Computed values

low-density a-InGaZnO4 (ρ = 5.24 g/cm³), In atom (neighbours O at 2.02, 2.06, 2.06 and 2.09 Å; nearest metal Ga at 3.29 Å; 2.39 Å from the defect) at an O vacancy (charge +2; the missing O was bonded to 1 In, 1 Ga and 1 Zn; nearest metals Ga at 2.1 Å, In at 2.4 Å, Zn at 2.4 Å, Zn at 2.8 Å and In at 3.2 Å) by LAK on r²SCAN geometries (remark: such values missed their lab check, which had only other elements; a learned potential made the glass) => quadrupole coupling C_Q of ¹¹⁵In 370 MHz, field-gradient asymmetry η 0.10